First-principles data

Within DFT-HSE06, the neutral oxygen interstitial (O(i)) in monoclinic Sc5Pd4Si6 (scandium palladium silicide) [C2/m] (30-atom cell) is found to have a density of states within about 0.4 eV of the Fermi level of 0.229 states/eV per atom.

The (100) face of monoclinic LaSc2Rh9 intermetallic [C2/m] (4.2 Å film) was studied in DFT-PBEsol, where its mean distance to the nearest neighbour equals 2.548 Å, its distance between the film's outermost nuclei equals 2.413 Å and its shortest distance between two atoms equals 2.447 Å.

Substitutional copper on the palladium site (Cu(Pd)) (next to 7 Ga, 1 Hf and 6 Pd) in trigonal HfPd3Ga2 intermetallic [P-3m1] (1 in 18) was studied in HSEsol, where its density of states within about 0.4 eV of the Fermi level equals 0.350 states/eV per atom.

Within MEAM (force field), monoclinic Pt5Cu intermetallic [C2/m] is found to have a volume of 15 Å³ per atom.

Within DFT (LDA), substitutional sulfur on the phosphorus site (S(P)) (site 2 of 3) in tetragonal In6P5As [P-4m2] (1 in 10) (remark: doubtful: it includes the strain energy of another functional's geometry) is found to have a substitution energy of -0.1 eV.

A neutral He interstitial in Sr3YIr8 [Cm] (36-atom cell) was studied in DFT-r2SCAN, where its density of states within about 0.4 eV of the Fermi level equals 0.703 states/eV per atom.

Within WC, the (11-20) surface of HgGeSe [P3m1] (5.9 Å film) (remark: doubtful: it includes the strain energy of another functional's geometry) is found to have a surface energy of 0.3 J/m².

Within r²SCAN+rVV10, Fe4Pt3Pd2 [C2/m] is found to have an energy of formation of -0.2 eV per atom.